According to DFT-LDA, a rutile-based superlattice of TiO$_{2}$ and SiO$_{2}$ layered parallel to the (001) plane (Amm2 phase at zero stress, repeating sequence of 3 and 3 cation layers, undistorted rutile axes chosen with a ≤ b) (remark: the same calculation in r2SCAN+rVV10 missed its lab check; the cell is polar, so this may be a frozen ferroelectric's response; undoped rutile TiO2 comes out much too soft) has a frequency of the soft mode polarized along a of 136 1/cm, a soft-mode wavenumber along b of 136 1/cm, a soft-mode frequency along the c axis of 331 1/cm, a soft-mode dielectric strength normalised to the sum over all polar phonons (E ∥ a) of 0.18, a soft-mode fraction of the ionic dielectric constant along b of 0.18 and a soft-mode fraction of the ionic dielectric constant along c of 0.20.